crystal & symmetry & case & method & remark & result \\
\hline
loss of NH$_{2}$ from gas-phase Ti(NH$_{2}$)$_{2}$⁺ to form Ti(NH$_{2}$)⁺ & - & - & ωB97M-V//ωB97X-D3(BJ) & not checked against measurements & reaction energy for dissociation at 0 K 3.87 eV \\
amorphous HfO2 with 6.7 OH per nm² & - & reaction Hf(NMe2)4 → HfC8H24N4(H)* (in which the surface's O-H bond parts, with what it took from the surface in brackets; Hf(NMe2)4 = tetrakis(dimethylamido)hafnium) at a full inhibitor layer of 3-hexyne (bound by hexyne + H* → C6H11*; 2.5 per nm²), 1.19 nm² cell, gas at 10 Pa & transition-state theory on ωB97M-V//r2SCAN+rVV10 & not checked against measurements; a product has no bond to the surface, and might desorb; one patch of a glass that a learned potential made; the product can fall back, so it assumes a further step that takes 1 s; with estimated vibrations & log10 of the site-normalised net rate (s⁻¹) at 150 °C, parallel reactions not considered -17.3; log10 of the site-normalised net rate (s⁻¹) at 250 °C, parallel reactions not considered -18.0; log10 of the site-normalised net rate (s⁻¹) at 350 °C, parallel reactions not considered -18.4 \\
Co(CH$_{2}$CCH$_{2}$)(CO)$_{2}$ adsorbed on the Co(0001) surface & - & - & optB88-vdW//rev-vdW-DF2 & the same calculation in rev-vdW-DF2 missed its lab check; some starts fell apart, so it may be short-lived & ΔE$_{form}$ (ref. Co(s), CH$_{4}$(g), H$_{2}$O(g), H$_{2}$(g)) 5.57 eV \\
chlorine interstitial defect in amorphous In-Ga-Zn oxide of metal composition In:Ga:Zn = 5:1:3 & - & E$_{F}$ at the CBM, referenced to ½Cl$_{2}$ & hybrid DFT (HSE06) & a learned potential made the glass; not checked against measurements & formation energy standard deviation among defect sites, charge -1 0.41 eV \\
the gas-phase dissociative electron attachment e⁻ + SiH2FCl → SiH2Cl⁻ + F & - & - & ωB97M-V//ωB97X-D3(BJ) & not checked against measurements & 0 K thermochemical limit for the reaction 4.68 eV \\
bare Pt(111) surface & - & bis(dimethylamino)dimethylsilane adsorbed, slab cell with a surface area of 1.07 nm² & r2SCAN+rVV10 & its electronic state is in doubt & E$_{ads}$ of the molecule (negative = bound) -2.08 eV \\
HCl on clean amorphous InGaZnO$_{4}$ & - & coverage 0.86 per nm², reacted: split into Cl (on Zn) and H (on O), 1 Cl-H bond opened & ωB97M-V//r2SCAN+rVV10 & not checked against measurements; one small patch, and a learned potential made the glass; other products may be lower & ΔE$_{ads}$, reactive, from the gas phase (exothermic < 0) -2.65 eV \\
Ge–H bond cleavage in GeF$_{3}$-H by F⁻ in aqueous solution & - & plus 3 explicit H2O, etchant conc. 1 M, proceeding associatively & ωB97M-V/C-PCM//B3LYP-D4 & this method missed its lab check; ωB97M-V's barriers for Ge and SiGe are far above those from measured etch rates & Gibbs free energy barrier at 25 °C (largest rise from the reactants or any preceding minimum, including off-path minima) 101.4 kJ/mol; decadic logarithm of the Eyring–Polanyi rate per bond in s⁻¹ at 25 °C with etchant at 1 mol dm⁻³ -5.0 \\
amorphous SiO2 with 4.1 OH per nm² & - & reaction O-H* + HfCp(NMe2)3 → O-Hf(C5H5)(NMe2)2* + HNMe2 (HfCp(NMe2)3 = (cyclopentadienyl)tris(dimethylamido)hafnium) at a full inhibitor layer of 1,2,4-triazole (bound by triazole + OH* → C2H2N3* + H2O; 3.4 per nm²), less one molecule per cell,, 1.45 nm² cell, gas at 10 Pa & transition-state theory on r2SCAN+rVV10 & not checked against measurements; from a constrained structure, not a true saddle; one patch of a glass that a learned potential made; the slab has a lower form; with estimated vibrations & log10 of the site-normalised net rate (s⁻¹) at 150 °C, parallel reactions not considered -0.5; log10 of the site-normalised net rate (s⁻¹) at 250 °C, parallel reactions not considered -1.4; log10 of the site-normalised net rate (s⁻¹) at 350 °C, parallel reactions not considered -2.0 \\
gaseous AlCl(NEt2) & - & name: chloro(diethylamido)aluminium & CCSD(T)//ωB97X-D3(BJ) & not checked against measurements & ionization energy without geometry relaxation 7.77 eV; adiabatic ionization energy 6.47 eV; vertical EA 1.19 eV; adiabatic EA 1.82 eV; anion VDE 2.24 eV \\
Cl atom elimination from MoSCl upon gas-phase electron capture to leave the MoS⁻ anion & - & - & ωB97M-V//ωB97X-D3(BJ) & not checked against measurements & 0 K thermochemical limit for the reaction 2.90 eV \\
Ti(CH$_{2}$)(CH$_{3}$)* → Ti(CH$_{3}$)* + CH$_{2}$* on Si-terminated C54-TiSi$_{2}$(111) & - & - & rev-vdW-DF2 & this method puts whole depositions too far uphill & reaction energy relative to isolated adsorbed species, without coadsorbate interactions 0.02 eV \\
NiAs-type PtBi & P63/mmc & (0001) top surface, current in that plane and perpendicular to [11-20], single crystal with fully diffuse surfaces & r2SCAN + a Boltzmann size-effect model & not checked against measurements; its bulk resistivity comes from a calculation that missed its lab check & electrical resistivity as a 5 nm thin film at 295 K 20.4 μΩ cm; electrical resistivity as a 10 nm thin film at 295 K 15.5 μΩ cm; electrical resistivity as a 20 nm thin film at 295 K 12.8 μΩ cm \\
C in place of one Si atom 5.0 Å below the Ni/Si-terminated NiSi(010) surface & - & axes b < a < c & rev-vdW-DF2 & this method missed its lab check on pure metals & ΔE for host + CH$_{4}$(g) → host with C in place of one Si + 2 H$_{2}$(g) + Si(s) 4.10 eV \\
hydroxylated m-ZrO$_{2}$(-111) at a bridging OH coverage of 4.5 nm⁻² & - & C atom (in C3H9Si; bonded to 3 H and Si; one of 3 alike) of the adsorbed product of the step O-H* + SiMe3(NMe2) → O-SiMe3* + HNMe2, adsorbate coverage of 0.75 per nm² & r2SCAN on r2SCAN+rVV10 geometries & the product may have lower forms & Bader charge on C in the ground state -0.77 e; C Bader charge (core-hole state, incl. hole charge) -1.43 e; Bader electron gain ΔN of the adsorbate in response to core ionization (overestimates the transferred charge) 0.10 \\
zincblende GaAs & No. 216 & boron at the gallium position, charge state 0, 1×10²⁰ defects per cm³ & HSE06 (partly with r2SCAN force constants) + T-matrix and Boltzmann transport & the same calculation in r2SCAN missed its lab check & average inverse relaxation time for phonon-defect scattering at 0.5 THz (mass term only) 0.0072 ns⁻¹; average inverse relaxation time for phonon-defect scattering at 1 THz (mass term only) 0.13 ns⁻¹; average inverse relaxation time for phonon-defect scattering at 1.5 THz (mass term only) 0.76 ns⁻¹; average inverse relaxation time for phonon-defect scattering at 2 THz (mass term only) 4.1 ns⁻¹; average inverse relaxation time for phonon-defect scattering at 3 THz (mass term only) 36 ns⁻¹; average inverse relaxation time for phonon-defect scattering at 4 THz (mass term only) 14 ns⁻¹ \\
gaseous MoClBr2 & - & name: dibromochloromolybdenum & ωB97M-V//ωB97X-D3(BJ) & - & E(cation, optimized) − E(cation, neutral geometry) -0.21 eV; energy change of the anion on relaxation from the neutral geometry -0.67 eV \\
amorphous In-Ga-Zn-O (In:Ga:Zn = 1:4:1) & - & O atom (bonded to 1 In and 2 Ga; 1.71 Å from the defect) at an O vacancy holding two H (charge +2; as one H on metal and a hydroxyl; the missing O was bonded to 3 Ga; nearest metals Ga at 1.8 Å, Ga at 2.4 Å, Ga at 2.8 Å, Ga at 2.9 Å and Ga at 3.1 Å) & DFT (r2SCAN) & not checked against measurements; a learned potential made the glass; without the cell's charged background, about 0.2 eV higher per unit of positive charge; with the core hole its sign may differ & O 1s XPS binding energy shift (initial-state approximation) referenced to the mean of all O sites in the defect-free film 0.34 eV; defect-induced initial-state shift in the O 1s binding energy of the same atom 0.54 eV \\
Mo$_{5}$Si$_{3}$ & No. 140 & substitutional N (N_Mo) in the off-centre configuration, crystallographic Mo site with multiplicity 4 and Wyckoff letter b & DFT-PBEsol & not checked against measurements & defect formation energy relative to the lowest-energy N site at the Mo-rich limit where a native defect becomes spontaneous 1.18 eV; defect formation energy relative to the lowest-energy N site at the Si-rich limit where a native defect becomes spontaneous 0.00 eV; ΔE$_{f}$ relative to the most stable N site (midpoint chemical potentials) 0.42 eV \\
β-Ga$_{2}$O$_{3}$ & - & pair made of an oxygen monovacancy and an oxygen monovacancy, most favourable atomic arrangement for each defect charge & hybrid DFT (HSE06) & not checked against measurements & algebraically smallest eigenvalue of P$_{ij}$, the elastic dipole tensor, in the 0 charge state (positive if the crystal expands) -19.9 eV; P$_{2}$ (q = 0), elastic dipole tensor eigenvalue with P$_{1}$ ≤ P$_{2}$ ≤ P$_{3}$ (positive for expansion) -2.3 eV; largest eigenvalue of the defect force-dipole tensor at charge 0 (positive when the defect expands the lattice) 2.1 eV \\
gas-phase reaction RuO4 + Si(OSiH3)3 → RuO3 + Si(O)(OSiH3)3 & - & second reactant: a molecular model of an E′ centre, which is a threefold Si with an unpaired electron; surface modeled: silica & PBE0-D3(BJ)//ωB97X-D3(BJ) & not checked against measurements; the pair has a much lower bound form, so the molecule may stay on the site instead & reaction enthalpy ΔH$_{r}$ (298 K) -112.5 kJ/mol \\
lone rhodium adatom at an A step on Rh(111) whose edge has tantalum in every second site & - & - & DFT-PBEsol & the added element's arrangement is assumed & energy change on moving from the terrace to the foot of the step -1.598 eV \\
gas-phase dissociation SnF4(OMe2) → SnF3(OMe2) + F & - & - & ωB97M-V//ωB97X-D3(BJ) & not checked against measurements & BDE at 0 K 4.73 eV \\
β-Si$_{3}$N$_{4}$ & - & selenium at the nitrogen position, +1 charged defect at the 2c N site on the threefold rotation axis & hybrid DFT (HSE06) & its small supercell probably lowers the symmetry & smallest eigenvalue of the on-site force-constant matrix of Se 6.7 eV/Å²; Se self-force constant in the principal direction of intermediate stiffness 30.7 eV/Å²; largest eigenvalue of the on-site force-constant matrix of Se 30.7 eV/Å² \\
non-crystalline Al$_{2}$O$_{3}$ with 7.2 surface OH groups per square nanometer & - & Mo(CO)6 adsorbed on a full inhibitor layer of ethanethiol (bound by EtSH + OH* → C2H5S* + H2O; 4.5 per nm²), less one molecule per cell,, slab cell with a surface area of 1.11 nm² & transition-state theory on HSE06-D3(BJ)//r2SCAN+rVV10 & not checked against measurements; one patch of a glass that a learned potential made; the slab has a lower form; with estimated vibrations & Arrhenius desorption activation energy of the intact molecule at 250 °C 0.64 eV; lg(k$_{des}$/s⁻¹), molecular desorption, T = 150 °C 8.8; lg(k$_{des}$/s⁻¹), molecular desorption, T = 250 °C 10.3; lg(k$_{des}$/s⁻¹), molecular desorption, T = 350 °C 11.2 \\
MgCl$_{2}$(10-14) & - & top Mg atom (originally bonded to 5 Cl) carrying 2 NMe3, A = 1.56 nm² per surface cell & r2SCAN+rVV10 & a state may be metastable & net Bader charge on the Mg atom 1.73 e; Q$_{Bader}$(ligands, total) -0.02 e; outward displacement of the Mg atom 1.52 Å; smallest bond length linking the magnesium atom to the surface 2.46 Å; number of remaining Mg–surface bonds 3 \\
the reaction Al(N(CH3)2)F2* → AlF2* + N(CH3)2* on Al/Co-terminated CoAl(110) & - & - & rev-vdW-DF2 & - & transition-state Al–N bond length for the bond being broken 2.61 Å; absolute value of the transition-state imaginary frequency, frozen slab 202 cm-1; net adsorbate charge at the transition state from Bader analysis -0.36 e; zero-point energy correction to the forward activation energy -0.05 eV \\
Ru–hfac bond cleavage on Ru(0001) (Ru(hfac)(CO)* → Ru(CO)* + hfac*) & - & hfac: hexafluoroacetylacetonate & RPBE//rev-vdW-DF2 & the saddle has no imaginary mode on a rigid slab & intrinsic activation energy of the surface step, from the adsorbed reactant 0.66 eV \\
hexagonal GaN & - & iron in an interstitial position, charge +1, spin 3/2, about C3v symmetry, nucleus: Ga with 4 N at 1.94 to 1.95 Å, 4.04 Å from the atom with the most spin, mean of 3 alike & DD-PBE0 on HSE06 geometries & the isotropic part lacks core polarization & ⁶⁹Ga isotropic hyperfine coupling 32.3 MHz; axial hyperfine coupling constant b of ⁶⁹Ga (with A∥ = a + 2b) 1.57 MHz \\
Pt$_{2}$CuIn & No. 123 & relaxed using the r2SCAN functional & LAK & - & Fermi velocity averaged over the Fermi surface 8.59 ×10⁵ m/s \\
Si & Fd-3m & in shear on (001) along [100], other stresses relaxed & DFT (r2SCAN) & - & normal strain ε$_{n}$ across the shear plane at γ = 21% 1.7 % \\
amorphous In$_{3}$GaZn$_{2}$O$_{8}$ capped with amorphous HfO$_{2}$ & - & Ga atom (bonded to 4 O at 1.82 to 1.86 Å; 6.9 Å into the amorphous In3GaZn2O8 from the interface) in a stack & HSE06 ΔSCF & atoms' shifts narrowly missed their lab check; one small model of the interface & gallium 2p binding energy minus its average over the interior of the amorphous In$_{3}$GaZn$_{2}$O$_{8}$ layer -0.16 eV \\